First-principles data

Compound  Symmetry  Case  Method  Remark  Result
TiHfGe  I4/mmm, tetragonal  -  GGA-PBEsol  -  density of states within about 0.4 eV of the Fermi level 0.851 states/eV per atom
(110) Zn$_2$Pd$_3$Nb surface  P4/mmm, tetragonal  slab thickness = 8.0 Å  r²SCAN  -  work function 4.44 eV
Ba2SnBi2  Cmc21  (100) surface, 9.4 Å film  r²SCAN  -  electron affinity 2.41 eV
Ni$_3$Pt$_4$TiSi$_8$  Pm, monoclinic  Ru-for-Pt substitution (RuPt) (site 2 of 4), 1 in every 8 substituted  r²SCAN  -  lattice constant a 5.969 Å; lattice constant b 3.444 Å; lattice constant c 10.88 Å; mean distance from the doped site to its 10 nearest neighbours 2.613 Å; change in volume per atom -0.727 %
NpIr2Si2  P4/nmm  -  GGA-PBEsol  not the ground state  lattice constant a 4.080 Å; lattice constant c 9.817 Å
L12 Pt$_3$Cr  Pm$\bar{3}$m, cubic  Ag-for-Cr substitution (AgCr), 1 in every 8 substituted  r2SCAN+rVV10  doubtful  substitution energy 1.29 eV
LuKO$_2$  P6$_3$/mmc, hexagonal  -  HISS+SOC  -  calculated smallest direct gap 6.171 eV; hole mass (harmonic mean over directions) 1.240 m_e
Sc$_2$S$_3$  Fddd, orthorhombic  Sn-for-Sc substitution (SnSc) (site 2 of 2), 1 in every 16 substituted  PET-MAD-S 1.6 (machine-learned potential)  -  substitution energy 4.86 eV
InGa2Sb3  Cmc21  (110) surface, 13.0 Å film  r2SCAN+rVV10  -  electron affinity 3.84 eV
(001) Ba$_3$Si$_2$As$_4$ surface  C2/c, monoclinic  slab thickness = 6.5 Å  PET-OMat-S (machine-learned potential)  -  surface energy 0.28 J/m²
(001) PdPS surface  P2$_1$3, cubic  slab thickness = 14.5 Å  GGA-PBEsol  -  density of states within about 0.2 eV of the Fermi level 0.355 states/eV per atom
La2AgAl7  P4mm  Ga substituting for Al (site 4 of 5), 1 in 28  HSE  -  density of states within about 0.4 eV of the Fermi level 0.292 states/eV per atom
IrTiGe  Pnma, orthorhombic  neutral Ti on the Ge site (TiGe), 24-atom cell, μ$_i$ = μ$_i$(pure element)  PET-OMAD-S (machine-learned potential)  -  defect formation energy 1.31 eV
Al$_2$Ta$_3$C  P4$_1$32, cubic  Be-for-Al substitution (BeAl), with 12.5% beryllium  r²SCAN  -  lattice constant a 7.035 Å; mean distance from the doped site to its 12 nearest neighbours 2.827 Å; change in volume per atom -1.020 %
ZnCoO$_2$  Pc, monoclinic  neutral Co monovacancy (VCo), 32-site supercell  GGA-PBEsol  -  mean outward shift of the defect site's first shell of neighbours 0.214 Å; largest shift of a host atom 0.339 Å
MnS$_2$O$_6$F$_2$  P$\bar{3}$, trigonal  neutral S monovacancy (VS), 33-atom cell, μ$_i$ = μ$_i$(pure element)  rVV10  doubtful  defect formation energy 7.15 eV